Calculated properties

According to SevenNet-0 (machine-learned potential), Cu$_3$Al intermetallic (P6$_3$/mmc) has an E − E(Pmmm) of -37.83 meV atom⁻¹.